DFT results

## orthorhombic CSi2 (100) (Imm2, orthorhombic), thickness t = 6.4 Å
RPBE results
ionization energy: 5.01 eV

## SrCo2As2 (I4/mmm)
PBEsol results
ΔHf: -0.65 eV atom⁻¹

## rock-salt ZrN (Fm-3m), O substituting for N, 1 in 16
LDA results
remark: doubtful: it includes the strain energy of another functional's geometry
energy of substitution: -1.57 eV

## tetragonal cupric oxide (P4_2/mmc, tetragonal), point defect V_Cu[0], supercell of 32 atoms
PBE results
mean outward relaxation of the nearest neighbours around the defect: 0.194 angstrom
largest atomic shift in the host crystal: 0.199 angstrom